First-principles data

[r2SCAN on r2SCAN+rVV10 geometries] (101)-oriented α-cristobalite SiO2 with a single-silanol surface concentration of 4.9 × 10¹⁴ cm⁻², C atom (in C12H15HfO; bonded to 3 C and Hf; one of 2 alike) of the adsorbed product of the step O-Hf(MeCp)2(OMe)* + H2O + H2O → O-Hf(MeCp)2(OH)* + MeOH + H2O (earlier: Hf(MeCp)2Me(OMe) binds at O-H and loses Me as CH4), adsorbed at a surface density of 0.61 × 10¹⁴ per cm² (remark: the product may have lower forms): Bader charge of C (ground state) = -0.17 e, Bader charge of C (with the core hole, counting its charge) = -1.27 e, adsorbate's gain of Bader electrons with the core hole (which overstates the charge transfer) = 0.09, range of the initial-state C 1s shifts over the like atoms (highest less lowest) = 0.16 eV
[HISS] H_i in a melt-quenched a-InGaZnO4 model, dT/dt = -3 K/ps during the quench, EF = E_CBM, μ = ½E(H2) (remark: a learned potential made the glass; not checked against measurements; some of its traps are shallow in r2SCAN, and may ionise in a larger cell): standard deviation over sites of the formation energy (charge -1) = 0.32 eV
[PBEsol + non-self-consistent spin-orbit coupling on rescaled r2SCAN geometries] Rh (Fm-3m, no. 225), isolated 1.33 nm thick (100) slab, 7 ML, T = 300 K, I ∥ [001] (remark: not checked against measurements): ballistic conductance per width = 30.7 G₀/nm, ballistic conductance per cross-sectional area = 1.80 ×10¹⁵ S/m², ratio to the bulk's ballistic conductance per area = 0.768, ratio to the bulk's conductivity (at the same constant relaxation time) = 0.578
[r2SCAN+rVV10//rev-vdW-DF2] reaction cyclo[C(CCH)CCHCHCHCH]* → cyclo[C(C)CCHCHCHCH]* + CH* on Mo(110) precovered with 10.7 O per nm², lateral cell area: 1.12 nm² (remark: the same calculation in rev-vdW-DF2 missed its lab check on clean surfaces' barriers; the layer rearranges into a higher form than its reference, and a lower one may exist; the layer has a lower arrangement that the search missed; the barrier may be too high, as the path starts above the reactants' lowest state): activation barrier from the adsorbed reactant = 1.46 eV
[r2SCAN+rVV10//rev-vdW-DF2] SiF2(CH3)2(a) → SiF2CH3(a) + CH3(a) on the ruthenium (0001) surface (remark: the same calculation in rev-vdW-DF2 missed its lab check): activation barrier from the adsorbed reactant = 0.61 eV, energy of the transition state relative to the gas-phase reactant = 0.04 eV
[HISS + one-dimensional multiphonon theory with HSE06 coupling] m-HfO2, fluorine substituting for oxygen complexed with a vacancy on the oxygen sublattice, 3-fold Hf-coordinated O site (mean distance 2.08 Å) and 3-fold Hf-coordinated O site (mean distance 2.08 Å), total magnetic moment 0 μB for q = +3 and 1 μB for q = +2 (remark: the pair isn't bound at some charges; from an extrapolated curve; other routes probably dominate; such values missed their lab check badly, and real capture can be far faster): direct multiphonon capture cross-section at 300 K (electron capture at charge +3) = 6.3e-17 cm²
[DFT-r2SCAN] Si dangling bond with two Ge back bonds and one O back bond near the interface between a HfO2/SiO2 stack and Si0.75Ge0.25(001) strained to the Si lattice constant, 0.4 Å into the Si0.75Ge0.25 from interface 4, the lower (001) face of Si0.75Ge0.25 against SiO2, total charge 0, reaction: Si• + HCl → Si-Cl + H (remark: one path at one site in one model; the released atom ends up bonded, not free; not checked against measurements): energy of the initial state relative to the neutral dangling bond alone and HCl in the gas = -0.52 eV, energy of the transition state relative to the neutral dangling bond alone and HCl in the gas = 0.30 eV, reaction energy from separated reactants to separated products = 0.11 eV
[r2SCAN on HSE06 geometries] Si, vanadium substitutional, charge 0, spin 1/2, about D2d symmetry, nucleus: Si with 4 Si at 2.36 Å, 5.94 Å from the atom with the most spin, mean of 4 alike (remark: the ground state is unsure; sensitive to the k-mesh): net spin on the atom (in its Voronoi cell) = -0.007 electrons